r2SCAN predicts that the recoil ejection of Cl from the surface of Si(100)-2×1 passivated with one OH/H pair per dimer, OH aligned along one side of the row, after OH-to-Cl exchange at 0.8 nm⁻² (T = 0 K, cell area A = 1.18 nm², outward recoil ⊥ surface, Cl bound to 1 surface Si, height −0.14 Å relative to the topmost atom) (remark: Bader's method divides the host's own bonds unreliably) has a mean Bader charge of the Si bonded to it (before the kick) of 0.63 e.
r2SCAN predicts that the recoil ejection of Cl from the surface of Si₀.₅Ge₀.₅(100)-2×1 passivated with one chlorine atom per dimer atom (T = 0 K, cell area A = 1.22 nm², outward recoil ⊥ surface, Cl bound to 1 surface Si, height −0.11 Å relative to the topmost atom) (remark: Bader's method divides the host's own bonds unreliably) has a mean Bader charge of the Si bonded to it (before the kick) of 1.02 e.